## B1 Bi3 Ge5 O18 Po1 in #1
r2SCANh results
theoretical band gap: 4.08 eV

## Cd6 S4 Se4 Sn1 in #111
HSE06 results
theoretical band gap: 1.85 eV

## Cs1 Mg1 O4 V1 in #62
r2SCAN results
theoretical band gap: 4.27 eV

## Al1 O6 Sc1 Y2 in #36
HSE06 results
theoretical band gap: 6.15 eV